First-principles data

At the HSE06 with r²SCAN's spin-orbit shift level, YOBr/GeBi2Te4 bilayer shows a computed energy gap of the top layer of 5.89 eV.
At the HSE06 with r²SCAN's spin-orbit shift level, WSTe/GeBi2Te4 bilayer (remark: unreliable, as it has next to no gap) shows a computed energy gap of the top layer of 1.65 eV.